Calculated properties

Calculations on S at the symmetric Σ3 (111)[1-10] tilt GB in body-centered cubic W (interstitial occupancy, solute areal density of 2.87×10¹⁴ cm⁻²) with PBEsol + Landauer transport (remark: the same calculation in r2SCAN missed its lab check on pure metals' clean boundaries; the functionals differ widely on the added resistance; may not be converged) yield a segregation-induced change in GB specific resistance of -0.14 fΩ m², an ASR (area-specific resistance) of 1.27 fΩ m², a mean reflection coefficient for electrons of 54.1 % and a Landauer conductance per unit area of 0.4266 ×10¹⁵ S/m². Calculations on the band of the Si-O stretch of OH bonded to Si (mixed with the bend of OH bonded to Si; motion of the slab's own bonds; the higher in wavenumber of 2 such; one mode per cell) at the reacting site before the step O-H* + O-Hf(NEtMe)3* → (O)2Hf(NEtMe)2* + HNEtMe (earlier: Hf(NEtMe)4 binds at O-H and loses NEtMe as HNEtMe) on amorphous SiO2 with a surface OH density of 4.1 nm⁻² (1.5 nm² supercell) with PBEsol (remark: such values missed their lab check in r2SCAN+rVV10; one small patch, and a learned potential made the glass) yield a harmonic vibrational wavenumber ν̃ of 945 1/cm. With LAK on r²SCAN geometries, we obtain for an O atom (bonded to 2 Ga and 1 Zn; 3.58 Å from the defect) at an O vacancy (charge 0; the missing O was bonded to 3 Ga; nearest metals Ga at 1.6 Å, Ga at 1.7 Å, Ga at 2.1 Å, Zn at 2.8 Å and Ga at 3.0 Å) in amorphous Ga-Zn-O with Ga:Zn = 5:1 (remark: such values missed their lab check; a learned potential made the glass; the sign means little, as η is near 1) a NQCC C_Q for ¹⁷O of 5.11 MHz. Calculations on F on O's site next to Sr on Hf's site in HfO2 [Pca21] (charge 0, spin 1/2, on the O site with 3 Hf at a mean 2.10 Å, about C1 symmetry, nucleus: Sr with 7 O at 2.31 to 3.04 Å and 1 F at 2.44 Å, part of the defect, 2.33 Å from the atom with the most spin) with HSE06 (remark: this charge is never the stable one; the electron may be partly the host's own) yield a nuclear quadrupole coupling constant of ⁸⁷Sr of -72.2 MHz, an asymmetry parameter of the electric-field-gradient (EFG) tensor of 0.01, a net spin within the atom's Voronoi cell of 0.022 electrons, a s-orbital spin population in the atom's PAW sphere of 0.007 electrons, a p-projected spin magnetization within the atom's PAW sphere of 0.013 electrons and a d-orbital spin population in the atom's PAW sphere of 0.014 electrons. With r²SCAN with a full core hole, we obtain for an O atom (neighbours Ga at 1.83 Å (which has 4 O), Zn at 1.89 Å (4 O), Ga at 1.90 Å (5 O)) in amorphous Ga-Zn-O with Ga:Zn = 1:1 (undefected host, quenched structure no. 4, broadening width 1 eV, energies corrected to reproduce the experimental peak in ZnO) (remark: such values missed their lab check; a learned potential made the glass) an O K-edge NEXAFS peak position (5th of 5) of 545.4 eV. With DD-PBE0 on HSE06 geometries, we obtain for Li on Zn's site next to Zn on Ga's site in InGaZnO4 [P2/m] (Ga and Zn ordered in rows, charge +1, spin 3/2, about C1 symmetry, nucleus: Zn with 4 O at 1.94 to 1.98 Å, 6.26 Å from the atom with the most spin) (remark: the isotropic part lacks core polarization) an isotropic hyperfine coupling constant of ⁶⁷Zn of -8.66 MHz and a ⁶⁷Zn anisotropic hyperfine constant b (A∥ = a + 2b) of 1.04 MHz. With RPBE on rescaled r²SCAN geometries, we obtain for diffusion of interstitial carbon in hexagonal vanadium disilicide [P6_222] (remark: not checked against measurements; reaching this path from the most stable site may cost more; by separate channels that join only at a higher energy) a classical (001) in-plane migration barrier (no ZPE) of 0.89 eV and a ZPE-corrected (001) in-plane migration barrier (ZPE from r2SCAN) of 0.88 eV. With PBEsol at r²SCAN's lattice, we obtain for the complex formed by a nitrogen dopant on an oxygen site and a zirconium dopant on a scandium site (NO–ZrSc) in cubic scandia (C1-symmetric defect with net charge 0) a N–Zr bond length at the defect of 2.028 Å. With transition-state theory on r²SCAN+rVV10, we obtain for one selenium atom on free-standing monolayer hexagonal BN with a B monovacancy whose 3 surrounding atoms are replaced by O (remark: not checked against measurements; bonds of the sheet break open; the atom probably desorbs more easily than it passes; rough, by a factor of ten or more; no tunnelling) a log10 k (k in s⁻¹) for crossing the sheet's penetration barrier at 25 °C, starting from the landing site of -48.8, a log10 k₀ (s⁻¹) for barrier crossing through the sheet from the landing site at 25 °C of 11.6, a log10 k (k in s⁻¹) for crossing the sheet's penetration barrier at 400 °C, starting from the landing site of -15.1 and a log10 k₀ (s⁻¹) for barrier crossing through the sheet from the landing site at 400 °C of 11.6. Calculations on gaseous SbCl2(OSiMe3) (name: dichloro(trimethylsiloxo)antimony) with binary-encounter-Bethe (BEB) theory on Hartree-Fock orbitals with an ωB97M-V threshold (remark: this method missed its lab check) yield a σ_max (total electron-impact ionization) of 23.0 Å². Calculations on an O atom (bonded to 1 In and 2 Ga at 1.87 to 2.25 Å) in amorphous In-Ga-O with In:Ga = 1:1 (defect-free, melt-quenched sample 6) with HSE06 on r²SCAN geometries (remark: such values missed their lab check; a learned potential made the glass; the sign means little, as η is near 1) yield a NQCC C_Q for ¹⁷O of 3.50 MHz. With rev-vdW-DF2//r²SCAN+rVV10, we obtain for the reaction H2O(g) → O(surface) + H2(g) on initially bare 4H-SiC(11-20), after adsorbing 7.5 O per nm² (1.07 nm² cell) (remark: r2SCAN+rVV10 missed its lab check on metals; a rebuilt layer, which a real surface needn't reach) an average reaction energy from zero to this coverage of -1.86 eV. With G0W0@r²SCAN + r²SCAN relaxation energies, we obtain for an interstitial copper atom (Cu_{i}) in argutite (germania) (remark: a lower state may be missing; less sure for a partly filled d or f shell; the host's gap may be too narrow; not converged with the cell's size; not checked against measurements) a transition level ε(+2/+1) measured from the VBM of 2.84 eV. Calculations on 2H-stacked MoTe2 (P63/mmc) in which iodine substitutes for 2.08% of the tellurium atoms (impurity density 5.4×10²⁰ cm⁻³) (layered bulk, neutral dopants in a periodic supercell, undoped r2SCAN+rVV10 lattice parameters, without SOC) with TASK on r²SCAN+rVV10 geometries (remark: not checked against measurements) yield a number of free electrons per dopant atom of 1. With LAK on r²SCAN geometries, we obtain for an O atom (bonded to 2 Ga and 1 Zn; 3.72 Å from the defect) at interstitial H (charge +1; as a hydroxyl; nearest metals Ga at 2.4 Å, Ga at 2.5 Å, Zn at 2.5 Å, Ga at 2.6 Å and Ga at 3.4 Å) in amorphous Ga-Zn-O with Ga:Zn = 2:1 (remark: such values missed their lab check; a learned potential made the glass; includes a lasting rearrangement of the glass) a NQCC C_Q for ¹⁷O of -4.95 MHz. With transition-state theory with Eckart tunneling on r²SCAN-D4//ωB97X-D3(BJ), we obtain for the gas-phase ligand exchange Ta(CH3O)2(CH3)3 + Al(CH3)3 → Ta(CH3O)(CH3)4 + Al(CH3O)(CH3)2 (remark: not checked against measurements) a log₁₀ of the rate coefficient in cm³ molecule⁻¹ s⁻¹ at 100 °C in the high-pressure limit of -18.5, a log₁₀ of the rate coefficient in cm³ molecule⁻¹ s⁻¹ at 200 °C in the high-pressure limit of -17.6, a log₁₀ of the rate coefficient in cm³ molecule⁻¹ s⁻¹ at 300 °C in the high-pressure limit of -17.0 and a log₁₀ of the rate coefficient in cm³ molecule⁻¹ s⁻¹ at 400 °C in the high-pressure limit of -16.5.